Simulation summary

transition-state theory on r2SCAN+rVV10 run on amorphous Ta2O5 surface with an OH density of 4.7 nm⁻², MoCl5 adsorbed on a full inhibitor layer of butylphosphonic acid (bound by BuPO3H2 + OH* → PC4H10O3* + H2O; 4.7 per nm²), less one molecule per cell,, 1.27 nm² cell (remark: not checked against measurements; one patch of a glass that a learned potential made; the reference layer relaxed to a lower form; the slab has a lower form; with estimated vibrations) finished: log10 of the prefactor of molecular desorption in s⁻¹ (400 °C) = 17.4
transition-state theory on r2SCAN+rVV10 run on bare TiN(100) slab, H2 adsorbed on a full inhibitor layer of butyltrihydroxysilane (bound by Si(nBu)(OH)3 → SiC4H11O3* + ½ H2; 5.6 per nm²), 1.78 nm² cell (remark: this method missed its lab check on layers' densities and losses) finished: log10 of the prefactor of molecular desorption in s⁻¹ (250 °C) = 11.5, log10 of the rate constant of molecular desorption in s⁻¹ (150 °C) = 12.2, log10 of the rate constant of molecular desorption in s⁻¹ (250 °C) = 12.1, log10 of the rate constant of molecular desorption in s⁻¹ (350 °C) = 12.0, log10 of the rate constant of molecular desorption in s⁻¹ (450 °C) = 11.9